First-principles data

PBE+U predicts that ordered Ge<sub>0.5</sub>Si<sub>0.5</sub>O<sub>2</sub> (#65) has a reciprocal of the direction-averaged inverse hole effective mass of 1.326 m0.